Calculated properties

With optB88-vdW//rev-vdW-DF2, we obtain for RhCl2(a) → RhCl(a) + Cl(a) on the Rh(111) surface with a preadsorbed silicon density of 15.9 atoms/nm² (slab area 1.01 × 10⁻¹⁴ cm² per cell) (remark: the same calculation in rev-vdW-DF2 missed its lab check on clean surfaces' barriers) an activation barrier for the back reaction starting from separately adsorbed products of 0.33 eV and a transition-state destabilization relative to the clean surface, both energies referenced to the gas (positive = less stable) of -0.61 eV.
With r2SCAN+rVV10//rev-vdW-DF2, we obtain for Si2H6* dissociation to 2 SiH3* on Mo(110) pre-covered with 10.7 F atoms/nm² (slab area 1.12 × 10⁻¹⁴ cm² per cell) (remark: the same calculation in rev-vdW-DF2 missed its lab check on clean surfaces' barriers; the layer rearranges into a higher form than its reference, and a lower one may exist; an adsorbed state may be short-lived; the layer has a lower arrangement that the search missed; only an estimate, as no saddle converged; further bonds break past the saddle) an activation barrier for the back reaction starting from separately adsorbed products of 3.34 eV.